Simulation summary

| Crystal | Symmetry | Method | Result |
|---|---|---|---|
| trigonal tungsten nickel phosphide WNiP$_8$ | P-31c, #163 | DFT-r2SCAN | partial DOS of W 5d states at E$_F$ per eV and W atom 0.35; partial DOS of Ni 3d states at E$_F$ per eV and Ni atom 0.19; partial DOS of P 3p states at E$_F$ per eV and P atom 0.11 |
| monoclinic Ag$_2$Au$_3$ intermetallic | C2/m, #12 | DFT-r2SCAN | partial DOS of Ag 4d states at E$_F$ per eV and Ag atom 0.041; partial DOS of Au 5d states at E$_F$ per eV and Au atom 0.072 |
| YMg2Ag2 | P-3m1 | DFT-r2SCAN | partial DOS of Y 4d states at E$_F$ per eV and Y atom 1.22; partial DOS of Ag 4d states at E$_F$ per eV and Ag atom 0.035 |
| tetragonal Pd$_2$CuAl$_3$ intermetallic | P4/mmm, #123 | DFT-r2SCAN | partial DOS of Pd 4d states at E$_F$ per eV and Pd atom 0.18; partial DOS of Cu 3d states at E$_F$ per eV and Cu atom 0.062; partial DOS of Al 3p states at E$_F$ per eV and Al atom 0.27 |
| tetragonal SrMgPt$_2$Ga intermetallic | I-4m2, #119 | DFT-r2SCAN | partial DOS of Sr 4d states at E$_F$ per eV and Sr atom 0.36; partial DOS of Pt 5d states at E$_F$ per eV and Pt atom 0.23; partial DOS of Ga 4s states at E$_F$ per eV and Ga atom 0.079; partial DOS of Ga 4p states at E$_F$ per eV and Ga atom 0.58 |
| SrCuZnAl | R3m | DFT-r2SCAN | partial DOS of Sr 4d states at E$_F$ per eV and Sr atom 0.58; partial DOS of Cu 3d states at E$_F$ per eV and Cu atom 0.067; partial DOS of Zn 3d states at E$_F$ per eV and Zn atom 0.010; partial DOS of Al 3p states at E$_F$ per eV and Al atom 0.42 |
| monoclinic Ag$_4$In$_3$Sn$_2$ intermetallic | C2/m, #12 | DFT-r2SCAN | partial DOS of Ag 4d states at E$_F$ per eV and Ag atom 0.062; partial DOS of In 5s states at E$_F$ per eV and In atom 0.14; partial DOS of In 5p states at E$_F$ per eV and In atom 0.34; partial DOS of Sn 5s states at E$_F$ per eV and Sn atom 0.095; partial DOS of Sn 5p states at E$_F$ per eV and Sn atom 0.48 |
| Ta5Ni4As4 | I4/m | DFT-r2SCAN | partial DOS of Ta 5d states at E$_F$ per eV and Ta atom 0.53; partial DOS of Ni 3d states at E$_F$ per eV and Ni atom 0.46; partial DOS of As 4s states at E$_F$ per eV and As atom 0.012; partial DOS of As 4p states at E$_F$ per eV and As atom 0.086 |
| monoclinic Mn$_2$ZnGa$_2$ intermetallic | C2/m, #12 | DFT-r2SCAN | partial DOS of Mn 3d states at E$_F$ per eV and Mn atom 0.57; partial DOS of Zn 3d states at E$_F$ per eV and Zn atom 0.008; partial DOS of Ga 4s states at E$_F$ per eV and Ga atom 0.059; partial DOS of Ga 4p states at E$_F$ per eV and Ga atom 0.30 |
| orthorhombic O4 Rb1 | Cmce, #64 | DFT-r2SCAN | partial DOS of O 2p states at E$_F$ per eV and O atom 0.48 |
| cubic Hf$_2$CoIr intermetallic | Fm-3m, #225 | DFT-r2SCAN | partial DOS of Hf 5d states at E$_F$ per eV and Hf atom 0.28; partial DOS of Co 3d states at E$_F$ per eV and Co atom 0.11; partial DOS of Ir 5d states at E$_F$ per eV and Ir atom 0.15 |
| rhombohedral ordered Cs$_{1.5}$K$_{0.5}$O$_3$ | R-3c, #167 | DFT-r2SCAN | partial DOS of O 2p states at E$_F$ per eV and O atom 1.65 |